Simulation summary

We ran r2SCAN on Li6AsSb [No. 187] and found that its formation energy is -0.79 eV/atom.

We ran LDA on SrPtO3 [No. 63] and found that its formation energy is -1.94 eV/atom.

When MgLa2TiO6 [No. 148] is calculated with HSE06, the formation energy is -3.40 eV/atom.

We ran r2SCAN+SOC on ScPdZnSn [No. 216] and found that its formation energy is -0.56 eV/atom.